We ran transition-state theory on HSE06-D3(BJ)//r²SCAN+rVV10 on HfCl4 adsorbed on a full inhibitor layer of 2,2,6,6-tetramethyl-3,5-heptanedione (enol) (bound by Hthd + OH* → C11H19O2* + H2O; 1.4 per nm²) on amorphous SiO2 with 4.1 OH per nm² (1.45 nm² cell) (remark: not checked against measurements; one patch of a glass that a learned potential made; the reference layer relaxed to a lower form; the slab has a lower form; with estimated vibrations) and found that its Arrhenius E_a for molecular desorption at 250 °C is 1.07 eV, its log10 of the first-order rate constant for molecular desorption in s⁻¹ at 150 °C is 5.5, its log10 of the first-order rate constant for molecular desorption in s⁻¹ at 250 °C is 7.9 and its log10 of the first-order rate constant for molecular desorption in s⁻¹ at 350 °C is 9.6.